First-principles data

LaRhPdSbAs in P4/nmm, No. 129, (100) surface plane, t_film = 4.5 Å by hybrid DFT (HSE06) -> electron work function 3.9 eV
Rb2KTa3O9 in P3m1, No. 156 by DFT (PBEsol) -> ε_∞ (isotropic average) 5.514, static refractive index n(0) averaged over directions 2.348, n_e − n_o -0.016
La2Pd2O5 in P4_2/m, No. 84, (101) surface plane, t_film = 8.5 Å by DFT (PBEsol) -> electron affinity χ 3.9 eV
Nb2Co2Al in C2/m, No. 12 by hybrid DFT (HSE06) -> DOS near E_F (about ±0.4 eV) 0.623 states/eV per atom
Pt2NiCuAl2 in R3m, neutral Cu vacancy, 24-atom cell, from the pure elements by vdW-DF2 (remark: doubtful: it includes the strain energy of another functional's geometry) -> energy of formation 0.1 eV
ScSH in P-6m2, No. 187 by WC -> E_form -1.6 eV per atom
orthorhombic lanthanum tantalate, Ta-site Te, with 12.5% tellurium by hybrid DFT (HSE06) -> calculated largest gap near E_F 2.312 eV, calculated gap between the highest occupied and lowest unoccupied levels 1.330 eV, M_tot per cell 1 Bohr magnetons, largest single-site spin moment (m_max) 0.151 Bohr magnetons
CaZnSbH in R3m, Sn substituting for Sb, 12.5% Sn by Hartree-Fock (remark: doubtful: a missing or small moment may come from starting with too little spin, or none) -> M_tot per cell 0.000 Bohr magnetons, largest single-site spin moment (m_max) 0.000 Bohr magnetons